InAl$_{3}$BP$_{5}$ (space group R3m) / PET-OMat-S (machine-learned potential) / elastic modulus C$_{44}$ 39.14 GPa / Voigt-Reuss-Hill Poisson ratio ν$_{VRH}$ 0.278 / Vickers hardness (empirical model) 6.421 GPa / longitudinal sound velocity v$_{l}$ (polycrystalline) 6.803 km/s / polycrystalline shear wave velocity 3.770 km/s / Debye temperature from elastic constants 460.2 K
Hg5S3Se2 (space group R3m) / DFT (PBEsol) / elastic modulus C$_{44}$ 12.82 GPa / Voigt-Reuss-Hill Poisson ratio ν$_{VRH}$ 0.377 / longitudinal sound velocity v$_{l}$ (polycrystalline) 3.120 km/s / polycrystalline shear wave velocity 1.386 km/s / Debye temperature from elastic constants 155.8 K
alpha-rhombohedral B, at 7.5 GPa / PET-OMAD-S (machine-learned potential) / elastic modulus C$_{44}$ 222.2 GPa / Voigt-Reuss-Hill Poisson ratio ν$_{VRH}$ 0.118 / longitudinal sound velocity v$_{l}$ (polycrystalline) 14.04 km/s / polycrystalline shear wave velocity 9.243 km/s / Debye temperature from elastic constants 1582 K; vs experiment: B (phase not stated) at ambient pressure: Poisson's ratio = 0.21 (fiber), longitudinal speed of sound = 13.9 km/s, transverse speed of sound = 9 km/s, Debye temperature = 1250 K
rubidium aluminum selenide (RbAlSe$_{2}$) (space group I4/mcm) / PET-OMAD-S (machine-learned potential) / elastic modulus C$_{44}$ 12.78 GPa / Voigt-Reuss-Hill Poisson ratio ν$_{VRH}$ 0.238 / longitudinal sound velocity v$_{l}$ (polycrystalline) 3.331 km/s / polycrystalline shear wave velocity 1.952 km/s / Debye temperature from elastic constants 214.3 K
Hf$_{2}$MnPd intermetallic (space group Fm$\bar{3}$m) / HISS / elastic modulus C$_{44}$ 81.76 GPa / Voigt-Reuss-Hill Poisson ratio ν$_{VRH}$ 0.279 / longitudinal sound velocity v$_{l}$ (polycrystalline) 4.585 km/s / polycrystalline shear wave velocity 2.537 km/s / Debye temperature from elastic constants 326.6 K
HfMn2Pt9 (space group P-3m1) / PET-OMat-S (machine-learned potential) / elastic modulus C$_{44}$ 66.70 GPa / Voigt-Reuss-Hill Poisson ratio ν$_{VRH}$ 0.338 / longitudinal sound velocity v$_{l}$ (polycrystalline) 4.106 km/s / polycrystalline shear wave velocity 2.032 km/s / Debye temperature from elastic constants 271.9 K
BaSrS$_{2}$O$_{6}$ (space group R$\bar{3}$) / DFT (PBEsol) / elastic modulus C$_{44}$ 18.77 GPa / Voigt-Reuss-Hill Poisson ratio ν$_{VRH}$ 0.367 / longitudinal sound velocity v$_{l}$ (polycrystalline) 4.192 km/s / polycrystalline shear wave velocity 1.921 km/s / Debye temperature from elastic constants 251.9 K
PtPdCu$_{6}$ intermetallic (space group P4/mmm) / MACE-MPA-0 (machine-learned potential) / elastic modulus C$_{44}$ 88.05 GPa / Voigt-Reuss-Hill Poisson ratio ν$_{VRH}$ 0.329 / longitudinal sound velocity v$_{l}$ (polycrystalline) 4.511 km/s / polycrystalline shear wave velocity 2.275 km/s / Debye temperature from elastic constants 323.5 K
zinc aluminum tin oxide (ZnAl$_{2}$SnO$_{6}$) (space group P$\bar{3}$m1) / MACE-MPA-0+D3(BJ) (machine-learned potential) / elastic modulus C$_{44}$ 51.84 GPa / Voigt-Reuss-Hill Poisson ratio ν$_{VRH}$ 0.292
cadmium zirconium nitride (CdZr$_{2}$N) (space group R3m) / PET-OMat-S (machine-learned potential) / elastic modulus C$_{44}$ 38.58 GPa / Voigt-Reuss-Hill Poisson ratio ν$_{VRH}$ 0.289 / longitudinal sound velocity v$_{l}$ (polycrystalline) 4.963 km/s / polycrystalline shear wave velocity 2.702 km/s / Debye temperature from elastic constants 343.7 K
Cu$_{3}$Pt intermetallic (space group Pm$\bar{3}$m) / DFT (PBEsol) / elastic modulus C$_{44}$ 93.60 GPa / Voigt-Reuss-Hill Poisson ratio ν$_{VRH}$ 0.361 / longitudinal sound velocity v$_{l}$ (polycrystalline) 4.680 km/s / polycrystalline shear wave velocity 2.184 km/s / Debye temperature from elastic constants 317.3 K
Mg$_{2}$WPt$_{3}$ intermetallic (space group P4/mmm) / MACE-MPA-0 (machine-learned potential) / elastic modulus C$_{44}$ 98.23 GPa / Voigt-Reuss-Hill Poisson ratio ν$_{VRH}$ 0.288 / longitudinal sound velocity v$_{l}$ (polycrystalline) 4.379 km/s / polycrystalline shear wave velocity 2.389 km/s / Debye temperature from elastic constants 317.2 K
NbVRu2 (space group P4/mmm) / MACE-MPA-0 (machine-learned potential) / elastic modulus C$_{44}$ 52.73 GPa / Voigt-Reuss-Hill Poisson ratio ν$_{VRH}$ 0.364 / longitudinal sound velocity v$_{l}$ (polycrystalline) 5.689 km/s / polycrystalline shear wave velocity 2.632 km/s / Debye temperature from elastic constants 358.1 K
barium hafnium nitride (BaHfN$_{2}$) (space group P4/nmm) / PET-OMAD-S (machine-learned potential) / elastic modulus C$_{44}$ 22.76 GPa / Voigt-Reuss-Hill Poisson ratio ν$_{VRH}$ 0.397 / longitudinal sound velocity v$_{l}$ (polycrystalline) 4.152 km/s / polycrystalline shear wave velocity 1.718 km/s / Debye temperature from elastic constants 222.8 K
Cd3SnS3Se (space group R3m) / PET-OMAD-S (machine-learned potential) / elastic modulus C$_{44}$ 33.85 GPa / Voigt-Reuss-Hill Poisson ratio ν$_{VRH}$ 0.315 / longitudinal sound velocity v$_{l}$ (polycrystalline) 4.190 km/s / polycrystalline shear wave velocity 2.177 km/s / Debye temperature from elastic constants 261.7 K
VPd$_{2}$Ag intermetallic (space group P4/mmm) / PET-OMAD-S (machine-learned potential) / elastic modulus C$_{44}$ 82.79 GPa / Voigt-Reuss-Hill Poisson ratio ν$_{VRH}$ 0.329 / longitudinal sound velocity v$_{l}$ (polycrystalline) 4.918 km/s / polycrystalline shear wave velocity 2.481 km/s / Debye temperature from elastic constants 338.8 K
CaYCuGa intermetallic (space group F$\bar{4}$3m) / HSEsol / elastic modulus C$_{44}$ 47.87 GPa / Voigt-Reuss-Hill Poisson ratio ν$_{VRH}$ 0.265 / longitudinal sound velocity v$_{l}$ (polycrystalline) 4.550 km/s / polycrystalline shear wave velocity 2.574 km/s / Debye temperature from elastic constants 304.0 K
BaSrZn intermetallic (space group P4/mmm) / PET-MAD-S 1.6 (machine-learned potential) / elastic modulus C$_{44}$ 10.42 GPa / Voigt-Reuss-Hill Poisson ratio ν$_{VRH}$ 0.223 / longitudinal sound velocity v$_{l}$ (polycrystalline) 2.758 km/s / polycrystalline shear wave velocity 1.646 km/s / Debye temperature from elastic constants 158.2 K
Zr$_{3}$TeSe$_{5}$ (space group P31m) / rVV10 / elastic modulus C$_{44}$ 11.01 GPa / Voigt-Reuss-Hill Poisson ratio ν$_{VRH}$ 0.235
Hg3Zn5S5Se3 (space group P3m1) / PET-OMAD-S (machine-learned potential) / elastic modulus C$_{44}$ 20.91 GPa / Voigt-Reuss-Hill Poisson ratio ν$_{VRH}$ 0.334 / longitudinal sound velocity v$_{l}$ (polycrystalline) 3.906 km/s / polycrystalline shear wave velocity 1.949 km/s / Debye temperature from elastic constants 230.6 K
LiNbPtCd intermetallic (space group F$\bar{4}$3m) / DFT-LDA / elastic modulus C$_{44}$ 110.4 GPa / Voigt-Reuss-Hill Poisson ratio ν$_{VRH}$ 0.313 / longitudinal sound velocity v$_{l}$ (polycrystalline) 4.986 km/s / polycrystalline shear wave velocity 2.601 km/s / Debye temperature from elastic constants 349.4 K
CdSbSe$_{3}$ (space group R$\bar{3}$) / rVV10 / elastic modulus C$_{44}$ 7.14 GPa / Voigt-Reuss-Hill Poisson ratio ν$_{VRH}$ 0.316
LuZrTi4Co6 (space group I4/mmm) / PET-OMat-S (machine-learned potential) / elastic modulus C$_{44}$ 33.79 GPa / Voigt-Reuss-Hill Poisson ratio ν$_{VRH}$ 0.357 / longitudinal sound velocity v$_{l}$ (polycrystalline) 5.096 km/s / polycrystalline shear wave velocity 2.405 km/s / Debye temperature from elastic constants 332.4 K
barium strontium indium carbide (Ba$_{2}$SrInC) (space group P4/mmm) / MACE-MPA-0 (machine-learned potential) (remark: doubtful: the cell is unstable against strain in DFT) / elastic modulus C$_{44}$ 17.09 GPa / Voigt-Reuss-Hill Poisson ratio ν$_{VRH}$ 0.249 / longitudinal sound velocity v$_{l}$ (polycrystalline) 3.076 km/s / polycrystalline shear wave velocity 1.777 km/s / Debye temperature from elastic constants 179.5 K
CsInH4 (space group F-43m) / DFT (PBEsol) / elastic modulus C$_{44}$ 3.48 GPa / Voigt-Reuss-Hill Poisson ratio ν$_{VRH}$ 0.237 / longitudinal sound velocity v$_{l}$ (polycrystalline) 2.164 km/s / polycrystalline shear wave velocity 1.271 km/s / Debye temperature from elastic constants 151.6 K
francium gallium telluride (FrGaTe$_{2}$) (space group P6$_{3}$/mmc) / PET-MAD-S 1.6 (machine-learned potential) / elastic modulus C$_{44}$ 14.41 GPa / Voigt-Reuss-Hill Poisson ratio ν$_{VRH}$ 0.370 / longitudinal sound velocity v$_{l}$ (polycrystalline) 2.591 km/s / polycrystalline shear wave velocity 1.176 km/s / Debye temperature from elastic constants 120.5 K
KMg$_{2}$BO$_{3}$Br$_{2}$ (space group R32) / SevenNet-0 (machine-learned potential) / elastic modulus C$_{44}$ 4.76 GPa / highest zone-center phonon frequency of the computed cell 1215 cm-1 / Voigt-Reuss-Hill Poisson ratio ν$_{VRH}$ 0.297 / longitudinal sound velocity v$_{l}$ (polycrystalline) 3.949 km/s / polycrystalline shear wave velocity 2.123 km/s / Debye temperature from elastic constants 245.0 K
platinum aluminum silicide (PtAlSi) (space group P4/nmm) / SevenNet-0 (machine-learned potential) / elastic modulus C$_{44}$ 30.17 GPa / Voigt-Reuss-Hill Poisson ratio ν$_{VRH}$ 0.415 / longitudinal sound velocity v$_{l}$ (polycrystalline) 4.739 km/s / polycrystalline shear wave velocity 1.802 km/s / Debye temperature from elastic constants 238.0 K
WTa$_{2}$Mo$_{6}$ intermetallic (space group P$\bar{3}$1m) / EAM (force field) / elastic modulus C$_{44}$ 112.5 GPa / Voigt-Reuss-Hill Poisson ratio ν$_{VRH}$ 0.312 / longitudinal sound velocity v$_{l}$ (polycrystalline) 5.690 km/s / polycrystalline shear wave velocity 2.973 km/s / Debye temperature from elastic constants 392.1 K
NaSr$_{2}$AsO (space group P4/mmm) / SevenNet-l3i5+D3(BJ) (machine-learned potential) / elastic modulus C$_{44}$ 29.60 GPa / Voigt-Reuss-Hill Poisson ratio ν$_{VRH}$ 0.229 / longitudinal sound velocity v$_{l}$ (polycrystalline) 4.649 km/s / polycrystalline shear wave velocity 2.756 km/s / Debye temperature from elastic constants 322.3 K
SrZn$_{2}$SiAs (space group I4mm) / PET-OMAD-S (machine-learned potential) / elastic modulus C$_{44}$ 11.47 GPa / Voigt-Reuss-Hill Poisson ratio ν$_{VRH}$ 0.340 / longitudinal sound velocity v$_{l}$ (polycrystalline) 4.084 km/s / polycrystalline shear wave velocity 2.013 km/s / Debye temperature from elastic constants 248.6 K
Rb2K2CdBi2 (space group R-3m) / PET-OMat-S (machine-learned potential) / elastic modulus C$_{44}$ 3.74 GPa / Voigt-Reuss-Hill Poisson ratio ν$_{VRH}$ 0.262 / longitudinal sound velocity v$_{l}$ (polycrystalline) 2.179 km/s / polycrystalline shear wave velocity 1.238 km/s / Debye temperature from elastic constants 110.4 K